Task: estimate the r2SCAN result for LaRh<sub>6</sub>Si<sub>3</sub>Sb [P-6m2].
Answer: Bader volume averaged over La sites 19.2 Å³, Bader volume averaged over Rh sites 17.1 Å³, Bader volume averaged over Si sites 12.2 Å³ and Bader volume averaged over Sb sites 14.9 Å³

Q: What does r2SCAN give for ordered In<sub>0.5</sub>Ga<sub>0.5</sub>Sn [P4/mmm]?
A: The Bader volume averaged over In sites is 24.4 Å³, the Bader volume averaged over Ga sites is 22.1 Å³ and the Bader volume averaged over Sn sites is 26.9 Å³.

Q: What does r²SCAN+U give for Pu3F8 [Pm-3m]?
A: The Bader volume averaged over Pu sites is 19.4 Å³ and the Bader volume averaged over F sites is 15.4 Å³.

Task: estimate the r2SCAN result for SrPtZn2 [Cmcm].
Answer: Bader volume averaged over Sr sites 20.1 Å³, Bader volume averaged over Pt sites 26.9 Å³ and Bader volume averaged over Zn sites 19.6 Å³

Q: What does r2SCAN give for Mg<sub>14</sub>CrSb [P-6m2]?
A: The Bader volume averaged over Mg sites is 13.2 Å³, the Bader volume averaged over Cr sites is 55.7 Å³ and the Bader volume averaged over Sb sites is 50.3 Å³.

Task: estimate the r²SCAN+rVV10 result for C<sub>10</sub>H<sub>14</sub>B<sub>2</sub>CdCl<sub>4</sub>N<sub>2</sub>O<sub>4</sub> [P-1].
Answer: Bader volume averaged over Cl sites 30.4 Å³

Q: What does r2SCAN give for zircon-type PaSiO<sub>4</sub>?
A: The Bader volume averaged over Pa sites is 16.3 Å³, the Bader volume averaged over Si sites is 2.8 Å³ and the Bader volume averaged over O sites is 14.8 Å³.

Q: What does r²SCAN+U give for Ba<sub>2</sub>ThPuO<sub>6</sub> [C2/m]?
A: The Bader volume averaged over Ba sites is 24.5 Å³, the Bader volume averaged over Th sites is 17.8 Å³, the Bader volume averaged over Pu sites is 16.0 Å³ and the Bader volume averaged over O sites is 15.5 Å³.

Q: What does r2SCAN give for Sr<sub>2</sub>Rh<sub>5</sub>Si<sub>4</sub> [Fmmm]?
A: The Bader volume averaged over Sr sites is 17.8 Å³, the Bader volume averaged over Rh sites is 20.8 Å³ and the Bader volume averaged over Si sites is 14.1 Å³.

Q: What does r2SCAN give for Tb<sub>2</sub>ReC<sub>2</sub> [Pnma]?
A: The Bader volume averaged over Tb sites is 16.5 Å³, the Bader volume averaged over Re sites is 22.0 Å³ and the Bader volume averaged over C sites is 14.3 Å³.

Task: estimate the r2SCAN result for MgV<sub>2</sub>O<sub>6</sub> [C2/c].
Answer: Bader volume averaged over Mg sites 4.8 Å³, Bader volume averaged over V sites 7.4 Å³ and Bader volume averaged over O sites 16.6 Å³

Task: estimate the r2SCAN result for Sc<sub>5</sub>FeZn<sub>4</sub> [P4/mmm].
Answer: Bader volume averaged over Sc sites 12.1 Å³, Bader volume averaged over Fe sites 23.2 Å³ and Bader volume averaged over Zn sites 24.3 Å³